PdCuSiGe3 [#160]
functional: DFT-PBE
remark: doubtful: the cell and its end members may not have kept one structure
excess enthalpy over a mechanical mixture of R-3m PdCuSi4 and R-3m PdCuGe4: 17.95 meV/atom

PdCuSi2Ge2 [#160]
functional: r²SCAN+rVV10
remark: doubtful: the cell and its end members may not have kept one structure
excess enthalpy over a mechanical mixture of R-3m PdCuSi4 and R-3m PdCuGe4: 26.04 meV/atom